Calculated properties

Q: What does PBEsol give for a neutral Al antisite on the In site in Al2GaIn2P5 in Cm, no. 8 (30-atom cell)?
A: The calculated widest gap near the Fermi level is 1.437 eV and the calculated gap between filled and empty levels is 1.437 eV.

Q: What does PBEsol give for a neutral missing Cu atom in CuNiSi in F-43m, no. 216 (24-atom cell)?
A: The mean outward shift of the defect site's first shell of neighbours is -0.679 Å and the largest shift of a host atom is 0.950 Å.